DFT results

Calculations on a nearest-neighbor B_{Ga}–B_{Ga} pair in GaN (charge +1, spin 1/2, about C1 symmetry, nucleus: Ga with 4 N at 1.94 to 2.00 Å, 3.26 Å from the atom with the most spin) with DD-PBE0 on HSE06 geometries (remark: the isotropic part lacks core polarization) yield a Fermi contact term for ⁶⁹Ga of -9.29 MHz and a ⁶⁹Ga anisotropic hyperfine parameter b (A∥ = a + 2b) of 0.65 MHz. With HSE06, we obtain for a nearest-neighbor Si_{Ga}–F_{i} pair in InGaZnO4 (P2/m) (Ga and Zn ordered in rows, charge +1, spin 1/2, about C1 symmetry, nucleus: Ga with 5 O at 1.87 to 2.13 Å, 3.58 Å from the atom with the most spin) (remark: a lower, rearranged state exists; the isotropic part lacks core polarization) a Fermi contact term for ⁶⁹Ga of -29.5 MHz and a ⁶⁹Ga anisotropic hyperfine parameter b (A∥ = a + 2b) of 3.23 MHz. With r2SCAN on HSE06 geometries, we obtain for the point defect N_{i} in beta-Ga2O3 (charge 0, spin 1/2, about C1 symmetry, nucleus: Ga with 3 O at 1.82 to 1.84 Å and 1 N at 1.89 Å, 1.89 Å from the atom with the most spin) (remark: the isotropic part lacks core polarization; in a test radical the isotropic part was over 25% off the all-electron value) a Fermi contact term for ⁶⁹Ga of -79.2 MHz and a ⁶⁹Ga anisotropic hyperfine parameter b (A∥ = a + 2b) of 5.41 MHz. With r2SCAN on HSE06 geometries, we obtain for a vacancy of As next to a vacancy of Ga in zinc-blende GaAs (F-43m) (charge -1, spin 1/2, about Cs symmetry, nucleus: Ga with 4 As at 2.45 to 2.47 Å, 4.07 Å from the atom with the most spin) (remark: this charge is never the stable one; the isotropic part lacks core polarization; in a test radical the isotropic part was over 25% off the all-electron value) a Fermi contact term for ⁶⁹Ga of 82.1 MHz and a ⁶⁹Ga anisotropic hyperfine parameter b (A∥ = a + 2b) of 5.72 MHz.